amorphous HfO2 with 6.7 OH per nm², GaCl3 adsorbed on a full inhibitor layer of aniline (bound by aniline + OH* → C6H6N* + H2O; 4.2 per nm²), 1.19 nm² cell by rev-vdW-DF2//r2SCAN+rVV10 (remark: not checked against measurements; one patch of a glass that a learned potential made) → adsorption energy of the intact molecule, negative when bound -0.96 eV